According to HSE06, a substitutional cadmium impurity at the indium site (Cd_In) in zinc-blende indium monoarsenide in F-43m, cubic (charge -1) has a d(Cd–As) for the 4 closest As atoms of 2.64 angstrom and a longitudinal force constant Φ_L(Cd–As) for the 4 As atoms nearest to Cd of 4.2 eV/Å².